Calculated properties

We ran r2SCAN meta-GGA on the scandium nitride Sc13N15 [P4/nmm] and found that its particle elongation (Gibbs–Wulff construction) is 1 and its Wulff area ratio A_{hkl}/A_total for the dominant form is 98 %. When the rubidium zirconium chloride RbZr4Cl5 [P2/c] is calculated with r²SCAN+rVV10, the particle elongation (Gibbs–Wulff construction) is 1.01, the flatness of the crystal's equilibrium form is 7.79, the Wulff area ratio A_{hkl}/A_total for the dominant form is 80 %, the area-averaged γ of the equilibrium crystal shape (ECS) is 0.27 J/m^2, the energy of formation of a 5 nm nanocrystal is -1.605 eV atom⁻¹ and the sphericity of the Wulff shape is 0.50. We ran r2SCAN meta-GGA on Al2AsIr5NaZn2 [P4/nmm] and found that its particle elongation (Gibbs–Wulff construction) is 1, its flatness of the crystal's equilibrium form is 5.84, its Wulff area ratio A_{hkl}/A_total for the dominant form is 75 %, its area-averaged γ of the equilibrium crystal shape (ECS) is 0.56 J/m^2, its energy of formation of a 5 nm nanocrystal is -0.327 eV atom⁻¹ and its sphericity of the Wulff shape is 0.57. We ran r2SCAN meta-GGA on the hafnium manganese arsenide HfMnAs [Pnma] and found that its particle elongation (Gibbs–Wulff construction) is 1.05, its flatness of the crystal's equilibrium form is 1.05, its Wulff area ratio A_{hkl}/A_total for the dominant form is 34 %, its area-averaged γ of the equilibrium crystal shape (ECS) is 1.52 J/m^2, its energy of formation of a 5 nm nanocrystal is -0.570 eV atom⁻¹ and its sphericity of the Wulff shape is 0.94. We ran r2SCAN meta-GGA on the yttrium hafnium nitride Y12Hf15N28 [R3m] and found that its particle elongation (Gibbs–Wulff construction) is 1.01, its flatness of the crystal's equilibrium form is 1, its Wulff area ratio A_{hkl}/A_total for the dominant form is 97 %, its area-averaged γ of the equilibrium crystal shape (ECS) is 1.39 J/m^2, its energy of formation of a 5 nm nanocrystal is -1.780 eV atom⁻¹ and its sphericity of the Wulff shape is 0.81. We ran r2SCAN meta-GGA on orthorhombic bismuth tantalate and found that its particle elongation (Gibbs–Wulff construction) is 1.12, its flatness of the crystal's equilibrium form is 1.06, its Wulff area ratio A_{hkl}/A_total for the dominant form is 30 %, its area-averaged γ of the equilibrium crystal shape (ECS) is 0.87 J/m^2, its energy of formation of a 5 nm nanocrystal is -2.327 eV atom⁻¹ and its sphericity of the Wulff shape is 0.91. We ran r2SCAN meta-GGA on the indium gallium tantalum telluride InGaTa4Te4 [Pbam] and found that its particle elongation (Gibbs–Wulff construction) is 9.88, its flatness of the crystal's equilibrium form is 1.06, its Wulff area ratio A_{hkl}/A_total for the dominant form is 66 %, its area-averaged γ of the equilibrium crystal shape (ECS) is 0.13 J/m^2, its energy of formation of a 5 nm nanocrystal is -0.328 eV atom⁻¹ and its sphericity of the Wulff shape is 0.57. When Ba3GeO5 [I4/mcm] is calculated with r2SCAN meta-GGA, the particle elongation (Gibbs–Wulff construction) is 1.09, the flatness of the crystal's equilibrium form is 1, the Wulff area ratio A_{hkl}/A_total for the dominant form is 40 %, the area-averaged γ of the equilibrium crystal shape (ECS) is 0.77 J/m^2, the energy of formation of a 5 nm nanocrystal is -2.629 eV atom⁻¹ and the sphericity of the Wulff shape is 0.93. We ran r²SCAN+rVV10 on the rubidium gallium telluride Rb2Ga7Te [R-3m] and found that its particle elongation (Gibbs–Wulff construction) is 1, its flatness of the crystal's equilibrium form is 2.48, its Wulff area ratio A_{hkl}/A_total for the dominant form is 58 %, its area-averaged γ of the equilibrium crystal shape (ECS) is 0.33 J/m^2, its energy of formation of a 5 nm nanocrystal is -0.239 eV atom⁻¹ and its sphericity of the Wulff shape is 0.77. When Al7F30KSi2 [P-3] is calculated with r2SCAN meta-GGA (remark: with most of the surface rearranged), the particle elongation (Gibbs–Wulff construction) is 1, the flatness of the crystal's equilibrium form is 1.68, the Wulff area ratio A_{hkl}/A_total for the dominant form is 45 %, the area-averaged γ of the equilibrium crystal shape (ECS) is 0.62 J/m^2, the energy of formation of a 5 nm nanocrystal is -3.644 eV atom⁻¹ and the sphericity of the Wulff shape is 0.84. When Y8Ge5Sb [I-4] is calculated with r²SCAN+rVV10, the particle elongation (Gibbs–Wulff construction) is 1.03, the flatness of the crystal's equilibrium form is 1, the Wulff area ratio A_{hkl}/A_total for the dominant form is 18 %, the area-averaged γ of the equilibrium crystal shape (ECS) is 1.35 J/m^2, the energy of formation of a 5 nm nanocrystal is -0.794 eV atom⁻¹ and the sphericity of the Wulff shape is 0.98. We ran r2SCAN meta-GGA on Rb2Sr2GeNb2O10 [P4/mmm] and found that its particle elongation (Gibbs–Wulff construction) is 1, its Wulff area ratio A_{hkl}/A_total for the dominant form is 74 % and its area-averaged γ of the equilibrium crystal shape (ECS) is 0.34 J/m^2. We ran r2SCAN meta-GGA on the titanium vanadium carbide TiVC2 [Fd-3m] and found that its particle elongation (Gibbs–Wulff construction) is 1, its flatness of the crystal's equilibrium form is 1, its Wulff area ratio A_{hkl}/A_total for the dominant form is 100 %, its area-averaged γ of the equilibrium crystal shape (ECS) is 1.53 J/m^2 and its energy of formation of a 5 nm nanocrystal is -0.634 eV atom⁻¹. When Ga2GeMgN4 [I-42m] is calculated with r2SCAN meta-GGA, the particle elongation (Gibbs–Wulff construction) is 1.01, the flatness of the crystal's equilibrium form is 1, the Wulff area ratio A_{hkl}/A_total for the dominant form is 63 %, the area-averaged γ of the equilibrium crystal shape (ECS) is 2.02 J/m^2, the energy of formation of a 5 nm nanocrystal is -0.465 eV atom⁻¹ and the sphericity of the Wulff shape is 0.91. When the zirconium tin oxide ZrSn3O8 [P-42_1m] is calculated with r2SCAN meta-GGA, the particle elongation (Gibbs–Wulff construction) is 1.32, the flatness of the crystal's equilibrium form is 1, the Wulff area ratio A_{hkl}/A_total for the dominant form is 44 %, the area-averaged γ of the equilibrium crystal shape (ECS) is 1.41 J/m^2, the energy of formation of a 5 nm nanocrystal is -2.162 eV atom⁻¹ and the sphericity of the Wulff shape is 0.92. We ran r2SCAN meta-GGA on the lanthanum vanadium oxide LaV3O9 [P2_1/m] and found that its particle elongation (Gibbs–Wulff construction) is 1.03, its flatness of the crystal's equilibrium form is 1.4, its Wulff area ratio A_{hkl}/A_total for the dominant form is 32 %, its area-averaged γ of the equilibrium crystal shape (ECS) is 0.48 J/m^2, its energy of formation of a 5 nm nanocrystal is -2.782 eV atom⁻¹ and its sphericity of the Wulff shape is 0.89.